At the r2SCAN level, La₂Ag₄GaAl₃ [#115] shows a resistivity times mean free path along worst axis of 20.2 ×10⁻¹⁶ Ω m².

According to r2SCAN, MnCu₄ [#87] has a resistivity times mean free path along worst axis of 9.25 ×10⁻¹⁶ Ω m² and a spin polarisation of current of 54 %.

According to r2SCAN, Sc₂MgAu₄Ga [#166] has a resistivity times mean free path along worst axis of 16.2 ×10⁻¹⁶ Ω m².

According to r2SCAN, Zr₄Nb₂Ga₃N₃ [#15] has a resistivity times mean free path along worst axis of 39.2 ×10⁻¹⁶ Ω m².

At the r2SCAN level, BaPd₂Zn [#166] shows a resistivity times mean free path along worst axis of 31.2 ×10⁻¹⁶ Ω m².

At the r2SCAN level, Ca₂Au₆GeSi [#59] shows a resistivity times mean free path along worst axis of 29.3 ×10⁻¹⁶ Ω m².

At the r2SCAN level, BaLaAu₂Sn₂ [#164] shows a resistivity times mean free path along worst axis of 41.6 ×10⁻¹⁶ Ω m² and a spin polarisation of current of -28 %.

According to r2SCAN, D019 NbCo₃ has a resistivity times mean free path along worst axis of 22.2 ×10⁻¹⁶ Ω m².